Calculated properties

- Rb₂Cu₉S₆ (rubidium copper sulfide) (P3̄m1): r2SCAN magnetic moment per atom 0.00 Bohr magnetons per atom
- NaLuO2 (C2/m): HSE06 theoretical direct gap Eg^dir 5.65 eV